DFT results

| Compound | Symmetry | Theory | Result |
|---|---|---|---|
| cesium hexafluoroiodate(V) (CsIF$_{6}$) | R-3 | vdW-DF-cx | cell volume per atom 19.8 Å³/atom |
| scheelite strontium tungstate | I4$_{1}$/a | HSE06 | computed minimum direct band gap 6.06 eV |